We ran HSE06 on Ba3InN (Amm2, orthorhombic) and found that its computed band gap is 0.00 eV.